Simulation summary

r2SCAN meta-GGA run on RhLaH2 (P4/mmm, No. 123) finished: volume = 13.1 Å³/atom